Simulation summary

## Sr2AgAu6Zn (space group C2/m, monoclinic)
DFT (r2SCAN) results
interband contribution to ε_2 at 0.5 eV: 57
interband contribution to ε_2 at 0.75 eV: 34
interband contribution to ε_2 at 1 eV: 24
interband contribution to ε_2 at 1.25 eV: 24
interband contribution to ε_2 at 1.5 eV: 20
interband contribution to ε_2 at 2 eV: 18

## Fe4Ge (space group P-1, triclinic)
DFT (r2SCAN) results
remark: metallic, and in good metals electrons carry most of the heat
K/μ: 2.32
longitudinal speed of sound: 5.70 km/s
transverse elastic wave velocity v_t: 2.98 km/s
average sound speed v_avg: 3.34 km/s
θ_D: 432 K
κ_min: 1.2 W/m·K

## SrCaPdAu (space group Amm2, orthorhombic)
DFT (r2SCAN) results
real part ε_1 of the complex permittivity for 633 nm light: -5.2
imaginary relative permittivity (2nk) at 633 nm: 16

## Cs3K2ScF9 (space group P-3m1, trigonal)
DFT (r2SCAN) results
plasma energy ħω_p: 0.41 eV
root mean square (RMS) electron velocity on the Fermi surface: 0.52 ×10⁵ m/s
product of electrical resistivity ρ and carrier mean free path λ: 195 ×10⁻¹⁶ Ω m²
lowest Drude plasma frequency: 0.05 eV
plasma frequency along the direction where it is highest: 0.51 eV
electrical resistivity times electron mean free path (ρ·λ) for transport along the best axis: 131 ×10⁻¹⁶ Ω m²

## Ta2NbW8 (space group C2/m, monoclinic)
DFT (r2SCAN) results
Fermi-level DOS including spin-orbit effects: 0.39 per eV per atom
spin-orbit-corrected cohesive energy E_coh: 7.54 eV per atom

## YTiGe4 (space group Amm2)
DFT (r2SCAN) results
R(450 nm): 53 %
R(550 nm): 53 %
R(633 nm): 52 %
R(650 nm): 52 %

## Y5Zr3Ni16As12 (space group P-62m, hexagonal)
DFT (r2SCAN) results
N(E_F): 0.50 per eV per atom

## K3TeCl (space group P2_1/m, monoclinic)
r2SCAN+rVV10 results
Cl 3p orbital occupancy per atom: 5.8
Cl 3p-band center vs. VBM (occupied states): -3.56 eV

## KCe2CuS4 (space group Cmcm, orthorhombic)
r2SCAN shifted to the HSE06 gap results
computed excess of the optical onset over the energy gap: 0.68 eV
direct-transition absorption onset at α = 10 × 10⁴ cm⁻¹: 4.18 eV
direct absorption coefficient at 589 nm: 0.15 per μm
maximum theoretical PV efficiency for a 0.5-micrometer-thick absorber (direct absorption only): 11.7 %

## V3Ru4Cu (space group R-3m)
DFT (r2SCAN) results
plasma energy ħω_p: 2.40 eV
root mean square (RMS) electron velocity on the Fermi surface: 3.24 ×10⁵ m/s
product of electrical resistivity ρ and carrier mean free path λ: 30.8 ×10⁻¹⁶ Ω m²
lowest Drude plasma frequency: 2.40 eV
plasma frequency along the direction where it is highest: 2.41 eV
electrical resistivity times electron mean free path (ρ·λ) for transport along the best axis: 29.1 ×10⁻¹⁶ Ω m²

## LiCuF4 (space group P2_1/c, monoclinic)
DFT (r2SCAN) results
E_f: -2.13 eV per atom

## BaGaAs (space group P3m1, trigonal)
r2SCAN+rVV10 results
average QTAIM atomic volume of Ba: 28.1 Å³
average QTAIM atomic volume of Ga: 23.3 Å³
average QTAIM atomic volume of As: 33.1 Å³

## Hf4AuC2Sb (space group P-6m2, hexagonal)
DFT (r2SCAN) results
volume per atom: 16.8 Å³/atom

## TaVRhIr (space group I-4m2, tetragonal)
DFT (r2SCAN) results
unscreened Drude plasma frequency ħω_p: 4.42 eV
ħω of the lowest plasmon: 9.69 eV
percentage of solar radiation absorbed by an opaque slab: 40 %
T_lum (film thickness 10 nm): 15 %
average imaginary part of the interband relative permittivity (800–2500 nm): 37

## WSe6ICl6 (space group P-1, triclinic)
r2SCAN+U+rVV10 results
magnitude of the spin contribution to the tungsten magnetic moment in the presence of SOC: 0.62 μ_B
net spin moment with SOC: 0.96 μB per formula unit

## Eu2Ge (space group Pnma, orthorhombic)
DFT (r2SCAN) results
closest Eu–Ge contact distance: 3.06 Å

## Sn3BrCl5 (space group C2/m, monoclinic), Mössbauer signal from 119Sn nuclei
r2SCAN+rVV10 results
mean isomer shift δ with respect to CaSnO3 or SnO2: 4.15 mm/s

## MnRhZn2 (space group Fm-3m, cubic)
DFT (r2SCAN) results
magnetic moment: 0.00 μB per atom

## GeB2O3F2 (space group P31m, trigonal)
r2SCAN+rVV10 results
O 2p orbital occupancy per atom: 4.9
O 2p-band center vs. VBM (occupied states): -4.42 eV
F 2p orbital occupancy per atom: 5.5
F 2p-band center vs. VBM (occupied states): -4.22 eV

## LiPt2CdH (space group P4/mmm, tetragonal)
DFT (r2SCAN) results
wavelength of the reflectance dip: 700 nm
minimum reflectance of the dip: 45 %

## Ca4LaAu5 (space group P4/mmm)
DFT (r2SCAN) results
compression modulus: 57 GPa

## MgZr5Ni6 (space group Immm, orthorhombic)
DFT (r2SCAN) results
real part ε_1 of the complex permittivity for 633 nm light: 2.5
imaginary relative permittivity (2nk) at 633 nm: 14

## MnTh2N4 (space group I4/mmm, tetragonal)
DFT (r2SCAN) results
distance to the convex hull: 0.0 meV/atom
cohesive energy of the solid: 6.39 eV per atom
mass per unit volume: 10.53 g cm⁻³
energy of formation including the spin-orbit interaction: -1.497 eV per atom

## MnTi3Sb2(PO4)6 (space group P1)
hybrid DFT (HSE06) results
magnitude of the largest Mn magnetic moment within atomic spheres: 4.13 μ_B
magnitude of the largest Ti magnetic moment within atomic spheres: 0.72 μ_B